Compound & Space group & Method & Formation enthalpy [eV atom⁻¹] \\
\hline
titanium tin oxide (Ti2SnO) & P6_3/mmc & PBEsol & -1.44 \\
BaAg2GeS4 & I222 & HSE06 & -0.90 \\
GdLa2O4Cl & P4/mmm & r2SCAN & -3.58 \\
nickel molybdenum hydride (NiMoH6) & R-3m & RPA@r2SCAN & 0.47 \\